DFT results

Within DFT-LDA, ordered Hf₀.₅Zr₀.₅Cl₄ in P2 (remark: doubtful) is found to have a hole effective mass (harmonic mean over directions) of 1.232 m0.